Compound & Space group & System & Theory & Remark & Result & experiment \\
\hline
cubic strontium titanium oxide & - & - & PBE & - & calculated minimum direct band gap 2.203 eV & smallest direct gap = 3.75 eV (cubic perovskite, Γ-Γ) \\
zirconium germanate & Cmmm & - & PBEsol & - & Debye temperature from elastic wave velocities 646.5 K & - \\
ordered Ta0.2Nb0.8C & R-3m & - & PBE & - & DOS within ~0.2 eV of E_F 0.386 states/eV per atom & - \\
nickel monoxide & R-3m & - & PBE & - & lattice parameter a 2.972 Å; lattice parameter c 7.216 Å; mass per unit volume 6.741 g/cm3; average nearest-neighbor distance 2.095 Å & a = 4.18 Å (NaCl type, rhombohedrally distorted), density = 6.853 g/cm³ (trigonal, 300 K, X-ray density) \\
BiAl3O6 & Cm & - & HSE06@PBE & - & calculated bandgap 2.6 eV & - \\
4H-zinc(II) sulfide & P63mc & under biaxial strain of +3% in the (0001) plane, other dimensions fixed & CHGNet 0.3.0+D3(BJ) (machine-learned potential) & - & total energy per atom referenced to zero strain 18.90 meV/atom; average of the two in-plane principal stresses (tension taken as positive) 4.595 GPa & - \\
TiTaCo6 & P4/mmm & - & PBE & - & DOS within ~0.2 eV of E_F 1.129 states/eV per atom; spin polarisation near the Fermi level -59.42 %; maximum atom-resolved spin moment 1.064 μB & - \\
ordered Mg0.25Zn0.75S & P3m1 & - & PBEsol & - & wavenumber of the lowest-lying optical phonon at the Brillouin zone centre (negative if imaginary) 50.27 1/cm & - \\
Nb1 S1 Se1 Ta1 Te2 & P3m1 & - & LDA & - & DOS within ~0.4 eV of E_F 0.745 states/eV per atom & - \\
In1 N7 Sc6 & R-3m & - & PBEsol & doubtful: the gap is so narrow that the bands may be inverted & m_h* (harmonic average over directions) 0.384 m_0 & - \\
cubic perovskite cesium calcium chloride & Pm-3m & (110) plane strained biaxially by -1.5% & PBEsol & - & calculated minimum direct band gap 5.373 eV & - \\
rubidium aluminate & Pna21 & (001) plane strained biaxially by -3% & SevenNet-l3i5+D3(BJ) (machine-learned potential) & doubtful & total energy per atom referenced to zero strain 10.97 meV/atom; average of the two in-plane principal stresses (tension taken as positive) -3.213 GPa & - \\